DFT-r2SCAN gives CaBeF4 (I4_1/a) a conduction-band effective mass of 0.57 m_0.